First-principles data

When In3 La7 N2 [Cmmm, #65] is calculated with DFT (r2SCAN), the shortest La–N bond length is 2.47 angstrom and the shortest La–In bond length is 3.54 angstrom.
We ran r²SCAN+rVV10 on La1 Na1 Se4 Sn2 [P2/m, #10] and found that its formation energy from the elements is -1.17 eV per atom.
When Ga1 Na1 S3 [P2$_1$, #4] is calculated with DFT (r2SCAN), the hole mass 6° off the a-axis is 0.47 mₑ, the b-axis hole mass m$_h$,b is 2.3 mₑ and the m$_h$* (6° from c*) is 3.6 mₑ.
When Fe2 O9 Sr3 Te1 [P$\bar{3}$m1, #164] is calculated with r²SCAN+U, the rigidity modulus is 78.5 GPa, the Young's modulus is 201 GPa, the Poisson's ratio ν is 0.28, the density is 5.78 g/cm3, the K is 151 GPa and the universal anisotropic index is 0.41.
We ran DFT (r2SCAN) on K7Ag3O8 [P1] and found that its atomic volume is 18.8 Å³ per atom.
We ran DFT (r2SCAN) on Cu3 Fe2 Pt4 [C2/m, #12] and found that its Bader volume averaged over Fe sites is 9.8 Å3, its Bader volume averaged over Pt sites is 17.4 Å3 and its Bader volume averaged over Cu sites is 10.7 Å3.
We ran DFT (r2SCAN) on Cl1 O1 Sb1 [P2$_1$/c, #14] and found that its Bader volume averaged over Sb sites is 22.5 Å3, its Bader volume averaged over O sites is 14.6 Å3 and its Bader volume averaged over Cl sites is 31.8 Å3.
We ran r²SCAN shifted to the HSE06 gap on O9 Ra1 Si4 [P$\bar{6}$c2, #188] and found that its RI (long-wavelength limit) is 1.65, its electronic contribution to the dielectric constant is 2.71, its refractive index at 589 nm is 1.66, its birefringence Δn at long wavelengths is 0.009, its refractive-index anisotropy at 589 nm is 0.009 and its Abbe number V$_d$ is 84.